Simulation summary

Task: estimate the HSE06+D3(BJ)//r2SCAN+rVV10 result for Rh_2 cluster on α-cristobalite SiO2(101) with 4.9 single silanols per nm² (lowest-energy structure found, unreacted with the surface) (remark: the same calculation in r2SCAN+rVV10 missed its lab check; rests on an intact structure that is metastable against reacting with the surface).
Answer: Eb/n relative to isolated gas-phase atoms (positive = bound) 1.50 eV

Q: What does HSE06+D3(BJ)//r2SCAN+rVV10 give for Ta_6 supported on CH3-passivated Si(111), every top-layer Si atom capped by a single CH3 (lowest-energy structure found, unreacted with the surface) (remark: the same calculation in r2SCAN+rVV10 missed its lab check)?
A: The Eb/n relative to isolated gas-phase atoms (positive = bound) is 4.65 eV.

Q: What does rev-vdW-DF2 give for Pt_2 cluster adsorbed on a freestanding MoS2 monolayer with a top-side S vacancy concentration of 1/16 (lowest-energy structure found, unreacted with the surface) (remark: the same calculation in r2SCAN+rVV10 missed its lab check; a much lower form may have been missed; the program warned about an electronic state; the flat form isn't level)?
A: The Eb/n relative to isolated gas-phase atoms (positive = bound) is 4.56 eV.

Task: estimate the r2SCAN+rVV10 result for Co2 cluster adsorbed on the clean (-111) surface of monoclinic HfO2 (lowest-energy structure found, unreacted with the surface) (remark: this method missed its lab check).
Answer: Eb/n relative to isolated gas-phase atoms (positive = bound) 2.74 eV

Q: What does PBEsol give for Sn_4 on hydroxylated α-Al2O3(0001) (15.3 bridging OH nm⁻²) (lowest-energy structure found, unreacted with the surface) (remark: the same calculation in r2SCAN+rVV10 missed its lab check; may include a change of the surface itself; the program warned about an electronic state)?
A: The Eb/n relative to isolated gas-phase atoms (positive = bound) is 2.79 eV.